At the LDA level, a sheet of monoclinic BiSbTe3 (space group P2/m, No. 10) (2-layer slab) (remark: doubtful: it includes the strain energy of another functional's geometry) shows a cleavage energy of 0.2 J m⁻². According to GGA-PBEsol, the (100) surface of tetragonal TaMoN (tantalum molybdenum nitride) (space group P4/nmm, No. 129) (d_slab = 7.7 Å) has a surface energy of 3.5 J m⁻². At the r2SCAN+rVV10 level, tetragonal aurous iodide (space group P42/ncm, No. 138) shows a CBM effective mass of 0.52 m_e. According to LDA, the (11-20) surface of rhombohedral Co-Pd compound CoPd (space group R-3m, No. 166) (d_slab = 6.7 Å) has a density of states within about 0.2 eV of the Fermi energy of 1.384 states/eV per atom, a spin polarization near the Fermi level of -74.81 % and a largest atomic spin magnetic moment of 2.006 Bohr magnetons. At the SevenNet-l3i5+D3(BJ) (machine-learned potential) level, a neutral Br vacancy in MgSn2Br6 (space group P-31m) (27-atom cell, from the pure elements) shows a formation enthalpy of 2.2 eV. According to revPBE+D3(BJ), a sheet of rhombohedral InSbTe3 (space group R3m, No. 160) (1L nanosheet) has a theoretical Eg^dir of 1.024 eV. According to revPBE, the (010) surface of orthorhombic TiRuO4 (titanium ruthenium oxide) (space group Cmmm, No. 65) (d_slab = 6.7 Å) (remark: doubtful: it includes the strain energy of another functional's geometry) has a surface energy of 0.4 J m⁻². According to PET-MAD-S 1.6 (machine-learned potential), Ge substituting for Ta in Ta2O5 (space group Cmmm) (under +0.8% of biaxial strain in the (001) plane, 1 in 12) has a substitution energy E_sub of 6.5 eV. At the PBE+D3(BJ) level, Sn replacing Ga (Sn(Ga)) (next to 1 Ga and 3 Se) in trigonal ordered In0.25Ga0.75Te0.25Se0.75 (space group P3m1, No. 156) (site fraction 1/12) shows a lattice constant a of 3.952 Å, a c lattice constant of 16.17 Å, an average distance from the dopant site to its 4 nearest neighbors of 2.668 Å and a change in average atomic volume of 1.352 %. According to r2SCAN+rVV10, a sheet of 1T-germanium(II) iodide (2-layer slab) has an electron affinity χ of 3.7 eV. At the PET-MAD-S 1.6 (machine-learned potential) level, orthorhombic PdSeS (space group Pca21, No. 29) (remark: doubtful: it relaxed to a cell whose proportions differ from the given one's by over 8%) shows an E_form of -0.3 eV/atom. At the GGA-PBEsol level, Ru substituting for Co in TiCoSi (space group P-62m) (16.7% Ru) shows a lattice constant a of 6.046 Å, a c lattice constant of 3.677 Å, an average distance from the dopant site to its 12 nearest neighbors of 2.649 Å and a change in average atomic volume of 2.096 %. At the GGA-PBE level, a neutral Ge-site vacancy (V(Ge)) (site 2 of 2) in monoclinic SiGe2N4 (space group P21/m, No. 11) (cell size N_atoms = 28) shows a net μ_spin per cell of 4 Bohr magnetons and a largest atomic spin magnetic moment of 0.614 Bohr magnetons. At the GGA-PBEsol level, the (110) surface of tetragonal Ru-Cu-Al compound RuCuAl2 (space group P4/mmm, No. 123) (d_slab = 8.6 Å) shows an average nearest-neighbour interatomic distance of 2.533 Å, a film thickness (nucleus to nucleus) of 6.539 Å and a closest atom–atom distance of 2.482 Å. According to GGA-PBEsol, the (010) surface of monoclinic technetium(IV) oxide (d_slab = 4.8 Å) has a surface energy of 1.7 J m⁻². According to GGA-PBEsol, the (110) surface of tetragonal ordered Mg0.5Cd0.25Zn0.25O (space group P4mm, No. 99) (d_slab = 4.4 Å) has an electron affinity χ of 3.5 eV. According to LDA (VWN), the (100) surface of ε-Cu3Sn (space group Pmmn, No. 59) (d_slab = 6.4 Å) (remark: doubtful: it includes the strain energy of another functional's geometry) has a surface energy of 1.3 J m⁻². According to PW91, Ga substituting for Si (site 4 of 5) in SiGe (space group Cm) (1 in 15) (remark: doubtful: it includes the strain energy of another functional's geometry) has a substitution energy E_sub of 0.2 eV. At the GGA-PBE level, the (010) surface of orthorhombic ordered W0.75Mo0.25Si2 (space group Cmmm, No. 65) (d_slab = 3.9 Å) shows a work function φ of 4.5 eV. At the GGA-PBEsol level, the (100) surface of tetragonal ordered Ge0.5Si0.5O2 (space group P-421m, No. 113) (d_slab = 6.5 Å) shows an ionization potential (IP) of 8.5 eV. According to GGA-PBE, B2 HfCo (space group Pm-3m) (remark: not the ground state) has a net magnetic moment μ of 0.5 μ_B/atom. At the PBE+D3(BJ) level, the (0001) surface of rhombohedral indium sulphide (space group R-3c, No. 167) (d_slab = 11.7 Å) shows an ionization potential (IP) of 6.9 eV. At the GGA-PBEsol level, the (101) surface of tetragonal Ir2ZnB2 (iridium zinc boride) (space group I4/mmm, No. 139) (d_slab = 11.5 Å) shows a work function φ of 4.7 eV. At the MACE-MPA-0 (machine-learned potential) level, monoclinic InGaScAlO6 (space group Cm, No. 8) shows a Hill shear modulus of 65.29 GPa, an aggregate Young's modulus Y (VRH) of 169.4 GPa, a highest Gamma-point phonon wavenumber of the calculated cell of 708.8 cm^-1, a polycrystalline Poisson's ratio ν (Hill average) of 0.297, an aggregate compressional wave velocity VP of 6.858 km s⁻¹ and a polycrystalline shear wave velocity of 3.684 km s⁻¹.